Relaxed structures from a DFT study of these cases:
- trihydrido(trimethylamine)aluminium adsorbed on a full inhibitor layer of butanethiol (bound by BuSH → C4H9S* + ½ H2; 6.1 per nm²) on bare Cu(111)
- the reaction AlH3(NMe3) → AlH3* + NMe3* (AlH3(NMe3) = trihydrido(trimethylamine)aluminium) at a full inhibitor layer of butanethiol (bound by BuSH → C4H9S* + ½ H2; 6.1 per nm²) on bare Cu(111)
- the reaction [C4H9S]* + AlH3(NMe3) → [C4H9S]AlH3* + NMe3 (AlH3(NMe3) = trihydrido(trimethylamine)aluminium) at a full inhibitor layer of butanethiol (bound by BuSH → C4H9S* + ½ H2; 6.1 per nm²) on bare Cu(111)
- the reaction AlH3(NMe3) → AlH2(NMe3)* + H* (AlH3(NMe3) = trihydrido(trimethylamine)aluminium) at a full inhibitor layer of butanethiol (bound by BuSH → C4H9S* + ½ H2; 6.1 per nm²) on bare Cu(111)
- trihydrido(trimethylamine)aluminium adsorbed on a full inhibitor layer of butanethiol (bound by BuSH → C4H9S* + ½ H2; 6.1 per nm²), less one molecule per cell, on bare Cu(111)
- the reaction AlH3(NMe3) → AlH3* + NMe3* (AlH3(NMe3) = trihydrido(trimethylamine)aluminium) at a full inhibitor layer of butanethiol (bound by BuSH → C4H9S* + ½ H2; 6.1 per nm²), less one molecule per cell, on bare Cu(111)
- the reaction [C4H9S]* + AlH3(NMe3) → H* + [C4H9S]AlH2(NMe3) (AlH3(NMe3) = trihydrido(trimethylamine)aluminium) at a full inhibitor layer of butanethiol (bound by BuSH → C4H9S* + ½ H2; 6.1 per nm²), less one molecule per cell, on bare Cu(111)

They can include metastable forms and reference structures, such as a clean host or a free molecule. Learned potentials proposed many of the starting structures, and made any amorphous part.

A slab (AlC35Cu108H84NS8), relaxed in r2SCAN+rVV10 with the first 54 atoms held:
237
Lattice="13.0813 0 0 -6.5407 11.3288 0 0 0 30" pbc="T T F"
Cu 2.907 0 6
Cu 7.267 0 6
Cu 11.628 0 6
Cu 0.727 1.259 6
Cu 5.087 1.259 6
Cu 9.448 1.259 6
Cu -1.454 2.518 6
Cu 2.907 2.518 6
Cu 7.267 2.518 6
Cu 0.727 3.776 6
Cu 5.087 3.776 6
Cu 9.448 3.776 6
Cu -1.454 5.035 6
Cu 2.907 5.035 6
Cu 7.267 5.035 6
Cu -3.634 6.294 6
Cu 0.727 6.294 6
Cu 5.087 6.294 6
Cu -1.454 7.553 6
Cu 2.907 7.553 6
Cu 7.267 7.553 6
Cu -3.634 8.811 6
Cu 0.727 8.811 6
Cu 5.087 8.811 6
Cu -5.814 10.07 6
Cu -1.453 10.07 6
Cu 2.907 10.07 6
Cu 1.454 0 8.056
Cu 5.814 0 8.056
Cu 10.174 0 8.056
Cu -0.727 1.259 8.056
Cu 3.634 1.259 8.056
Cu 7.994 1.259 8.056
Cu 1.454 2.518 8.056
Cu 5.814 2.518 8.056
Cu 10.174 2.518 8.056
Cu -0.727 3.776 8.056
Cu 3.634 3.776 8.056
Cu 7.994 3.776 8.056
Cu -2.907 5.035 8.056
Cu 1.454 5.035 8.056
Cu 5.814 5.035 8.056
Cu -0.727 6.294 8.056
Cu 3.634 6.294 8.056
Cu 7.994 6.294 8.056
Cu -2.907 7.553 8.056
Cu 1.454 7.553 8.056
Cu 5.814 7.553 8.056
Cu -5.087 8.811 8.056
Cu -0.727 8.811 8.056
Cu 3.634 8.811 8.056
Cu -2.907 10.07 8.056
Cu 1.454 10.07 8.056
Cu 5.814 10.07 8.056
Cu 2.172 1.248 10.139
Cu 6.53 1.245 10.132
Cu 10.888 1.243 10.137
Cu -0.007 2.501 10.072
Cu 4.359 2.525 10.115
Cu 8.72 2.523 10.103
Cu 2.187 3.748 10.089
Cu 6.523 3.745 10.104
Cu 10.893 3.745 10.093
Cu -0.03 5.024 10.074
Cu 4.359 5.025 10.101
Cu 8.722 5.025 10.101
Cu -2.189 6.304 10.091
Cu 2.186 6.301 10.088
Cu 6.522 6.303 10.103
Cu -0.007 7.546 10.073
Cu 4.36 7.523 10.116
Cu 8.72 7.526 10.103
Cu -2.192 8.807 10.135
Cu 2.172 8.802 10.137
Cu 6.531 8.806 10.132
Cu -4.358 10.064 10.091
Cu 0.004 10.064 10.099
Cu 4.365 10.065 10.093
Cu -2.176 11.316 10.093
Cu 2.183 11.315 10.092
Cu 6.545 11.313 10.101
Cu 5.091 1.28 12.143
Cu 9.455 1.268 12.149
Cu -1.432 2.564 12.143
Cu 0.726 3.8 12.079
Cu -1.444 5.026 12.092
Cu 2.862 5.027 12.092
Cu 7.281 5.026 12.056
Cu 0.727 6.251 12.078
Cu -1.432 7.487 12.143
Cu -3.626 8.787 12.147
Cu 5.09 8.773 12.142
Cu -5.804 10.115 12.139
Cu -1.441 10.118 12.144
Cu 2.914 10.116 12.129
Cu -3.626 11.266 12.13
Cu 0.737 11.264 12.136
Cu 5.098 11.262 12.149
Cu 0.727 1.286 12.156
Cu 2.876 2.598 12.185
Cu 7.27 2.581 12.155
Cu 5.087 3.783 12.21
Cu 9.473 3.757 12.181
Cu -3.608 6.296 12.182
Cu 5.088 6.27 12.211
Cu 2.875 7.453 12.182
Cu 7.268 7.469 12.152
Cu 0.727 8.767 12.154
S 3.566 1.241 13.883
S 12.274 1.247 13.918
S 7.918 1.264 13.897
S -0.814 8.8 13.916
S 3.558 8.809 13.879
S 7.924 8.778 13.894
S 10.015 5.026 14.033
S 4.992 5.026 14.126
H -0.886 4.143 14.627
H -0.897 5.919 14.648
H 7.178 4.13 14.657
H 7.188 5.9 14.651
C -1.45 5.024 14.948
C 6.628 5.02 14.979
H 1.03 0.429 15.25
H 5.427 0.554 15.242
H 5.424 9.498 15.233
H 9.786 0.601 15.266
H 0.92 2.193 15.31
H 5.166 2.311 15.302
H 9.529 2.356 15.3
H -3.545 7.682 15.294
H 5.167 7.74 15.289
H 0.907 7.817 15.29
H -3.297 9.438 15.272
H 1.031 9.581 15.256
C 0.341 1.267 15.377
C 4.674 1.336 15.362
C 9.031 1.384 15.373
C -4.048 8.651 15.372
C 0.335 8.746 15.37
C 4.673 8.713 15.352
C -1.668 5.003 16.447
C 6.489 5.025 16.491
H 3.337 0.213 16.606
C 3.873 1.17 16.639
C 3.872 8.871 16.63
H 3.348 9.835 16.612
H 12.058 0.234 16.665
H 7.729 0.259 16.654
C -0.453 1.171 16.666
C 8.23 1.236 16.652
H 3.107 1.951 16.698
H 7.432 1.987 16.678
H 11.887 1.978 16.702
H -2.261 4.123 16.725
H -1.198 8.021 16.691
H 7.434 8.03 16.668
H 3.096 8.098 16.674
C -4.853 8.785 16.651
C -0.458 8.829 16.661
H -5.357 9.76 16.661
H -1.029 9.766 16.67
H 8.424 4.146 16.77
H 5.907 4.153 16.816
H -2.252 5.879 16.752
H 5.925 5.911 16.809
H 8.43 5.886 16.797
H 0.238 4.108 16.871
H 0.252 5.857 16.894
C 7.868 5.013 17.143
C -0.339 4.983 17.193
H 1.218 0.476 17.834
H 5.566 0.485 17.777
H 9.933 0.656 17.833
H -3.155 9.361 17.84
H 1.207 9.523 17.836
H 5.571 9.51 17.789
C 0.43 1.234 17.91
C 4.752 1.21 17.887
C 9.099 1.364 17.9
H 0.946 2.2 17.943
H 9.556 2.361 17.924
H -3.523 7.653 17.912
H 0.951 7.794 17.917
H 5.216 7.805 17.931
C -3.984 8.648 17.898
C 0.427 8.757 17.903
C 4.747 8.795 17.879
H 5.237 2.192 17.958
C -0.525 4.963 18.701
C 7.824 4.985 18.661
H -1.101 4.087 19.011
H 7.293 4.097 19.015
H -1.066 5.851 19.041
H 3.592 4.217 19.101
H 8.828 4.967 19.094
H 4.852 5.479 19.099
H 7.308 5.864 19.058
H 3.524 10.069 19.137
H -3.063 11.275 19.103
H 12.27 0.04 19.233
H 7.897 0.114 19.207
C 3.974 0.917 19.163
C -0.354 1.033 19.2
C 8.322 1.121 19.187
H 0.425 4.934 19.237
C -4.765 8.873 19.186
C -0.359 8.932 19.195
C 3.969 9.071 19.158
H -5.191 9.879 19.219
H -0.835 9.915 19.236
H 3.199 1.666 19.35
H 7.492 1.826 19.284
H 11.923 1.767 19.287
H 3.137 5.919 19.321
H -1.149 8.182 19.278
H 7.486 8.166 19.269
H 3.153 8.356 19.29
C 3.898 5.168 19.536
H 4.633 0.888 20.034
H 4.615 9.018 20.037
H 0.29 1.143 20.075
H 8.961 1.232 20.066
H -4.13 8.751 20.066
H 0.284 8.831 20.072
H 4.691 3.026 20.849
H 1.88 3.198 20.92
H 5.999 4.237 20.923
N 4.026 5.014 21
H 5.426 6.599 21.181
C 5.014 3.959 21.308
H 1.381 5.828 21.42
H 3.714 7.053 21.401
C 4.463 6.29 21.602
Al 2.22 4.509 21.785
H 5.066 3.826 22.388
H 4.56 6.159 22.679
H 2.609 4.291 23.322

A slab (AlC35Cu108H84NS8), relaxed in r2SCAN+rVV10 with the first 54 atoms held:
237
Lattice="13.0813 0 0 -6.5407 11.3288 0 0 0 30" pbc="T T F"
Cu 2.907 0 6
Cu 7.267 0 6
Cu 11.628 0 6
Cu 0.727 1.259 6
Cu 5.087 1.259 6
Cu 9.448 1.259 6
Cu -1.454 2.518 6
Cu 2.907 2.518 6
Cu 7.267 2.518 6
Cu 0.727 3.776 6
Cu 5.087 3.776 6
Cu 9.448 3.776 6
Cu -1.454 5.035 6
Cu 2.907 5.035 6
Cu 7.267 5.035 6
Cu -3.634 6.294 6
Cu 0.727 6.294 6
Cu 5.087 6.294 6
Cu -1.454 7.553 6
Cu 2.907 7.553 6
Cu 7.267 7.553 6
Cu -3.634 8.811 6
Cu 0.727 8.811 6
Cu 5.087 8.811 6
Cu -5.814 10.07 6
Cu -1.453 10.07 6
Cu 2.907 10.07 6
Cu 1.454 0 8.056
Cu 5.814 0 8.056
Cu 10.174 0 8.056
Cu -0.727 1.259 8.056
Cu 3.634 1.259 8.056
Cu 7.994 1.259 8.056
Cu 1.454 2.518 8.056
Cu 5.814 2.518 8.056
Cu 10.174 2.518 8.056
Cu -0.727 3.776 8.056
Cu 3.634 3.776 8.056
Cu 7.994 3.776 8.056
Cu -2.907 5.035 8.056
Cu 1.454 5.035 8.056
Cu 5.814 5.035 8.056
Cu -0.727 6.294 8.056
Cu 3.634 6.294 8.056
Cu 7.994 6.294 8.056
Cu -2.907 7.553 8.056
Cu 1.454 7.553 8.056
Cu 5.814 7.553 8.056
Cu -5.087 8.811 8.056
Cu -0.727 8.811 8.056
Cu 3.634 8.811 8.056
Cu -2.907 10.07 8.056
Cu 1.454 10.07 8.056
Cu 5.814 10.07 8.056
Cu 6.53 1.248 10.128
Cu 10.883 1.242 10.137
Cu 2.173 1.25 10.124
Cu -0.021 2.507 10.072
Cu 4.352 2.515 10.08
Cu 8.718 2.508 10.097
Cu 2.173 3.746 10.077
Cu 10.895 3.743 10.105
Cu 6.558 3.762 10.096
Cu -0.028 5.018 10.135
Cu 4.377 5.041 10.077
Cu 8.71 5.025 10.135
Cu -2.187 6.287 10.095
Cu 2.164 6.291 10.13
Cu 6.544 6.294 10.108
Cu -0.008 7.528 10.09
Cu 8.713 7.536 10.096
Cu -2.192 8.803 10.125
Cu 2.161 8.79 10.132
Cu 6.532 8.809 10.131
Cu -4.365 10.07 10.086
Cu -0.005 10.059 10.087
Cu 4.349 10.067 10.086
Cu -6.537 11.325 10.118
Cu -2.178 11.31 10.094
Cu 2.178 11.301 10.093
Cu 4.362 7.546 10.156
Cu 2.958 4.984 12.037
Cu 11.675 0.017 12.149
Cu 9.44 1.219 12.146
Cu 5.098 1.268 12.145
Cu 5.122 3.749 12.069
Cu 9.448 3.706 12.146
Cu 0.738 3.77 12.1
Cu -3.641 6.355 12.141
Cu -1.469 7.512 12.129
Cu -3.625 8.822 12.123
Cu 0.708 8.776 12.142
Cu 2.862 10.009 12.137
Cu -3.618 11.293 12.133
Cu 0.728 11.274 12.123
Cu 0.752 1.307 12.159
Cu 11.602 2.482 12.177
Cu 2.946 2.554 12.159
Cu 7.264 2.554 12.161
Cu -1.513 5.008 12.164
Cu 7.276 5.041 12.173
Cu 0.656 6.244 12.175
Cu 5.101 6.355 12.198
Cu 2.907 7.541 12.219
Cu 7.257 7.544 12.158
Cu 5.089 8.864 12.172
Cu -1.446 10.118 12.151
Cu -5.792 10.163 12.159
H 2.894 4.507 13.561
S 3.605 1.206 13.94
S 7.982 1.342 13.93
S 9.893 5.089 13.946
H 0.58 6.098 13.889
S -5.06 8.876 13.912
S -0.756 8.887 13.936
S 4.241 10.286 13.942
S -0.07 2.524 13.989
S 5.889 5.162 14.009
Al 2.245 6.027 14.044
H 2.942 7.535 13.989
H 12.642 0.442 15.142
H 4.656 8.252 15.149
H 5.529 0.441 15.189
H 10.028 1.233 15.201
H 7.803 6.088 15.165
H -1.415 6.168 15.165
H -3.204 9.742 15.169
H 0.918 10.122 15.164
H 1.25 0.978 15.287
H 5.32 2.189 15.306
H 9.28 2.848 15.268
H -1.364 4.393 15.316
H -3.311 7.983 15.289
H 1.195 8.383 15.264
C -3.888 8.909 15.346
C 0.426 9.16 15.335
C 4.794 1.231 15.356
C 0.206 1.299 15.352
C 9.089 1.774 15.351
C -2.013 5.272 15.357
C 4.881 9.3 15.357
H 5.967 9.419 15.357
C 6.769 5.9 15.459
H 2.198 3.448 15.558
H 3.873 4.013 15.616
H 6.297 6.867 15.654
N 2.427 5.498 15.998
C 2.895 4.097 16.089
H 0.419 4.924 16.17
H 4.348 6.317 16.199
H 7.378 4.142 16.529
H 8.205 0.32 16.646
H 0.734 6.617 16.566
H 3.176 9.599 16.639
H 3.628 0.039 16.703
C 4.038 1.052 16.66
C 8.413 1.395 16.656
H 3.168 1.713 16.675
C -0.113 1.949 16.687
H 7.44 1.891 16.718
H -1.174 2.227 16.71
H 5.684 4.521 16.714
H 9.622 4.508 16.744
C 6.68 4.976 16.663
C -2.772 5.356 16.672
C 1.113 5.601 16.658
H -3.4 6.252 16.669
C 3.383 6.375 16.696
H 3.02 7.401 16.659
H -0.954 8.203 16.675
H 7.674 8.267 16.719
C -4.639 9.044 16.658
C -0.332 9.107 16.651
C 4.256 9.786 16.654
H -1.036 9.945 16.685
H -5.169 10.004 16.67
H 4.363 10.875 16.709
H 0.445 2.886 16.776
H 2.955 3.813 17.147
H 1.208 5.338 17.718
H 3.484 6.056 17.74
H 1.28 0.79 17.843
H 10.218 1.256 17.825
H 5.345 2.321 17.8
H -1.194 6.238 17.845
H 4.813 8.07 17.838
H -2.97 9.721 17.849
H 12.732 0.152 17.853
H 5.735 0.622 17.92
C 0.225 1.081 17.894
C 4.895 1.325 17.892
C 9.237 1.738 17.894
H 9.435 2.815 17.91
H -1.213 4.483 17.869
C -1.858 5.368 17.897
H -3.189 7.995 17.855
H 1.257 8.3 17.871
C -3.736 8.943 17.885
C 0.561 9.146 17.888
C 4.89 9.159 17.892
H 5.962 9.372 17.892
H 1.185 10.044 17.854
C 6.951 5.696 17.98
H 7.953 6.131 17.963
H 6.26 6.541 18.07
H 7.492 3.94 19.125
H 8.44 0.235 19.243
C 4.099 1.242 19.187
C 8.556 1.32 19.191
C -0.046 1.799 19.21
H 3.284 1.973 19.192
C 6.804 4.785 19.189
C -2.61 5.394 19.223
C -4.508 9.051 19.194
C -0.232 9.124 19.189
H 3.206 9.4 19.241
C 4.27 9.647 19.194
H 3.646 0.255 19.314
H 7.558 1.757 19.273
H -1.1 2.082 19.295
H 0.544 2.718 19.281
H 5.791 4.377 19.253
H 9.824 4.52 19.327
H -3.242 6.281 19.311
H -0.858 8.23 19.255
H 7.83 8.254 19.281
H -5.041 10.004 19.257
H -0.892 9.992 19.26
H 4.358 10.733 19.288
H 0.204 1.176 20.071
H 4.726 1.437 20.06
H 9.131 1.631 20.067
H 7.013 5.313 20.122
H -1.918 5.395 20.068
H -3.841 8.984 20.058
H 0.428 9.136 20.06
H 4.758 9.198 20.062

A slab (AlC35Cu108H84NS8), relaxed in r2SCAN+rVV10 with the first 54 atoms held:
237
Lattice="13.0813 0 0 -6.5407 11.3288 0 0 0 30" pbc="T T F"
Cu 2.907 0 6
Cu 7.267 0 6
Cu 11.628 0 6
Cu 0.727 1.259 6
Cu 5.087 1.259 6
Cu 9.448 1.259 6
Cu -1.454 2.518 6
Cu 2.907 2.518 6
Cu 7.267 2.518 6
Cu 0.727 3.776 6
Cu 5.087 3.776 6
Cu 9.448 3.776 6
Cu -1.454 5.035 6
Cu 2.907 5.035 6
Cu 7.267 5.035 6
Cu -3.634 6.294 6
Cu 0.727 6.294 6
Cu 5.087 6.294 6
Cu -1.454 7.553 6
Cu 2.907 7.553 6
Cu 7.267 7.553 6
Cu -3.634 8.811 6
Cu 0.727 8.811 6
Cu 5.087 8.811 6
Cu -5.814 10.07 6
Cu -1.453 10.07 6
Cu 2.907 10.07 6
Cu 1.454 0 8.056
Cu 5.814 0 8.056
Cu 10.174 0 8.056
Cu -0.727 1.259 8.056
Cu 3.634 1.259 8.056
Cu 7.994 1.259 8.056
Cu 1.454 2.518 8.056
Cu 5.814 2.518 8.056
Cu 10.174 2.518 8.056
Cu -0.727 3.776 8.056
Cu 3.634 3.776 8.056
Cu 7.994 3.776 8.056
Cu -2.907 5.035 8.056
Cu 1.454 5.035 8.056
Cu 5.814 5.035 8.056
Cu -0.727 6.294 8.056
Cu 3.634 6.294 8.056
Cu 7.994 6.294 8.056
Cu -2.907 7.553 8.056
Cu 1.454 7.553 8.056
Cu 5.814 7.553 8.056
Cu -5.087 8.811 8.056
Cu -0.727 8.811 8.056
Cu 3.634 8.811 8.056
Cu -2.907 10.07 8.056
Cu 1.454 10.07 8.056
Cu 5.814 10.07 8.056
Cu 2.159 1.249 10.134
Cu 10.882 1.241 10.13
Cu 6.523 1.251 10.134
Cu -0.012 2.507 10.09
Cu 4.354 2.522 10.096
Cu 8.719 2.511 10.093
Cu 2.168 3.759 10.118
Cu 6.55 3.754 10.094
Cu 10.904 3.753 10.1
Cu 4.377 5.023 10.092
Cu 8.715 5.023 10.13
Cu -2.179 6.291 10.098
Cu 2.162 6.288 10.112
Cu 6.548 6.291 10.093
Cu -0.012 7.538 10.09
Cu 4.354 7.522 10.096
Cu 8.72 7.534 10.095
Cu -2.199 8.806 10.129
Cu 2.158 8.799 10.134
Cu 6.521 8.795 10.133
Cu -4.368 10.068 10.092
Cu -0.008 10.07 10.089
Cu 4.351 10.057 10.091
Cu -2.188 11.318 10.092
Cu 2.177 11.305 10.095
Cu 6.535 11.305 10.088
Cu -0.014 5.021 10.161
Cu 0.712 1.242 12.144
Cu 9.449 1.245 12.147
Cu 5.085 1.265 12.149
Cu -1.451 2.539 12.143
Cu 5.124 3.728 12.138
Cu 9.456 3.714 12.141
Cu 2.973 5.028 12.075
Cu 7.288 5.026 12.147
Cu -3.627 6.334 12.142
Cu 5.124 6.32 12.135
Cu -1.46 7.513 12.14
Cu 2.909 7.51 12.148
Cu -3.635 8.808 12.145
Cu 0.712 8.807 12.145
Cu -5.816 10.096 12.136
Cu -1.454 10.129 12.132
Cu 2.901 10.103 12.147
Cu -3.643 11.275 12.142
Cu 0.729 11.28 12.138
Cu 5.087 11.251 12.13
Cu 2.91 2.544 12.154
Cu 7.28 2.552 12.153
Cu 0.721 3.739 12.183
Cu -1.463 5.024 12.165
Cu 0.708 6.316 12.177
Cu 7.275 7.499 12.151
Cu 5.082 8.785 12.15
H 3.244 5.157 13.645
S 3.592 1.165 13.94
S 12.203 1.168 13.927
S 7.938 1.276 13.928
S 10.091 5.02 13.925
S 7.948 8.761 13.926
S -0.87 8.873 13.925
S 3.578 8.87 13.944
H 0.729 3.632 13.956
S 5.887 5.01 13.982
H 0.706 6.406 13.97
Al 1.613 5.03 14.061
H 5.497 0.231 15.098
H 5.497 9.79 15.093
H 0.848 0.094 15.228
H 1.04 1.848 15.184
H -3.453 7.655 15.244
H 1.045 8.188 15.185
H 0.84 9.94 15.25
H 9.8 0.584 15.279
C 0.316 1.045 15.329
H 9.634 2.342 15.257
H -1.26 4.124 15.323
H 7.702 4.098 15.278
H -1.263 5.905 15.332
H 7.705 5.865 15.305
C 0.314 8.984 15.337
C 4.779 9.008 15.35
H -3.268 9.41 15.29
C 4.777 1.009 15.357
C 9.085 1.403 15.374
H 5.319 1.958 15.403
C -1.892 5.013 15.413
C 7.072 4.981 15.404
H 5.323 8.059 15.382
C -3.992 8.598 15.372
H 3.907 3.858 15.47
H 3.855 6.236 15.539
H 2.469 2.926 15.908
N 2.22 4.997 15.983
H 2.378 7.076 16.036
C 3.061 3.802 16.155
C 3.01 6.214 16.227
H -1.026 7.923 16.639
H -2.852 11 16.638
H 11.946 0.346 16.741
H 7.743 0.399 16.707
C 4.044 0.706 16.654
C -0.418 1.167 16.652
H 3.14 1.312 16.728
C 8.303 1.34 16.673
H -1.021 2.085 16.652
H 7.55 2.137 16.688
H 0.502 4.056 16.716
H 5.672 4.073 16.745
H 9.703 4.127 16.672
C -2.726 5.005 16.686
C 6.306 4.964 16.713
H 5.633 5.826 16.745
H 9.688 5.87 16.673
H 7.554 7.853 16.68
C -4.776 8.653 16.67
H 3.15 8.692 16.724
C -0.426 8.842 16.655
C 4.054 9.297 16.654
H -5.34 9.592 16.706
H 3.7 10.332 16.652
H 0.475 5.83 16.779
H -1.145 9.661 16.751
C 1.094 4.946 16.92
H 3.412 3.738 17.192
H 3.362 6.231 17.266
H 1.143 0.27 17.837
H 1.197 2.015 17.8
H 5.336 1.957 17.831
H 1.173 7.972 17.811
H 5.346 8.033 17.818
H 5.751 0.265 17.9
H 9.945 0.659 17.889
C 4.9 0.952 17.893
C 0.509 1.164 17.864
C 9.188 1.448 17.912
H 9.748 2.388 17.879
H 7.823 5.865 17.941
H -3.326 7.608 17.874
C -3.893 8.544 17.91
C 0.495 8.832 17.872
C 4.913 9.038 17.888
H -3.141 9.339 17.891
H 1.141 9.718 17.85
H 5.767 9.723 17.898
H -1.239 4.144 17.986
H 7.847 4.117 17.952
H 1.457 4.916 17.955
C -1.906 5.013 17.977
C 7.178 4.982 17.96
H -1.26 5.897 17.986
C 4.11 0.821 19.189
C -0.249 1.221 19.184
C 8.4 1.358 19.212
H 3.309 1.564 19.234
H -0.88 2.113 19.237
C 6.349 4.979 19.237
H -0.913 7.899 19.237
H 3.32 8.427 19.227
C -4.683 8.623 19.21
C -0.27 8.782 19.188
C 4.128 9.164 19.187
H 7.881 0.399 19.291
H 12.177 0.354 19.297
H 7.642 2.144 19.272
H 5.713 4.091 19.29
H 9.716 4.113 19.322
C -2.734 5.002 19.257
H -3.389 5.874 19.32
H 5.695 5.856 19.283
H 7.646 7.831 19.266
H -5.21 9.578 19.292
H -0.914 9.658 19.301
H 3.667 10.151 19.281
H -2.899 11.165 19.274
H 0.431 1.238 20.038
H 0.406 8.753 20.045
H 4.748 0.963 20.065
H 9.053 1.456 20.083
H -2.085 5.012 20.136
H 6.981 4.989 20.128
H -4.03 8.528 20.081
H 4.766 9.009 20.06
